HSE06 run on InAl₇N₈ in Cm, Al-site K, ordered alloy, Wyckoff position 2a, coordinated by 4 N at an average distance of 1.91 Å (remark: a lower state may be missing; a further charge may be stable) finished: highest stable charge = 1 e, lowest stable charge = -2 e
r2SCAN with HSE06 band edges run on YAG (yttrium aluminium garnet), Y-site Rh finished: highest stable charge = 2 e, lowest stable charge = -2 e
HSE06 run on MgZn3Se4 in P-43m, Ta on Zn's site, an ordered alloy finished: highest stable charge = 3 e, lowest stable charge = 0.00 e
r2SCAN with HSE06 band edges run on InAlP₂ in P4̄m2, P-site Ge (remark: this method missed its lab check) finished: highest stable charge = 1 e, lowest stable charge = -1 e
HSE06 run on Ga3AlP4 in P-43m, Re on Al's site, an ordered alloy (remark: a charge may not be stable) finished: highest stable charge = 2 e
HSE06 run on BiSbTe₃ in P2/m, Bi-site Mn, atomically ordered alloy (remark: a further charge may be stable; this method missed its lab check) finished: highest stable charge = 0.00 e, lowest stable charge = -1 e
HSE06 run on ScAl7N8 in Cm, Au on Sc's site, an ordered alloy (remark: a charge may not be stable; the carriers may be the host's own) finished: highest stable charge = 2 e
DD-RSH-CAM run on Al₄Sb₃As in P4̄3m, Al-site Si, atomically ordered alloy (remark: this method missed its lab check) finished: highest stable charge = 1 e, lowest stable charge = 0.00 e
HSE06 run on cubic strontium titanium trioxide, Ti-site Zn (remark: a charge may not be stable; a further charge may be stable) finished: highest stable charge = 0.00 e
r2SCAN with HSE06 band edges run on InAl₃As₄ in P4̄3m, Al-site Re, atomically ordered alloy finished: highest stable charge = 2 e, lowest stable charge = -1 e
DD-RSH-CAM run on zinc-blende GeSi in F-43m, vanadium (V, which isn't a vacancy) on Si's site (remark: this method missed its lab check) finished: highest stable charge = 0.00 e, lowest stable charge = -1 e
r2SCAN+rVV10 with HSE06 band edges run on rhombohedral dibismuth triselenide in R3̄m, Bi-site Be (remark: this method missed its lab check) finished: highest stable charge = 0.00 e, lowest stable charge = -1 e
DD-RSH-CAM run on Ga₇AlAs₈ in F4̄3m, Ga-site Ru, ordered alloy, Wyckoff position 4a, coordinated by 4 As at an average distance of 2.46 Å finished: highest stable charge = 1 e
DD-RSH-CAM run on hafnium zirconate (HfZrO₄) in Cmmm, Li interstitial (remark: the carriers may be the host's own; a lower state may be missing; a further charge may be stable; this method missed its lab check) finished: highest stable charge = 1 e, lowest stable charge = 0.00 e
DD-RSH-CAM run on stibnite diantimony trisulfide, Sb-site Ba, Wyckoff position 4c, coordinated by 6 S at an average distance of 2.84 Å (remark: this method missed its lab check) finished: highest stable charge = 1 e, lowest stable charge = -1 e
HSE06 run on indium monoantimonide (InSb), In-site Mn (remark: a further charge may be stable; this method missed its lab check) finished: highest stable charge = 0.00 e, lowest stable charge = -1 e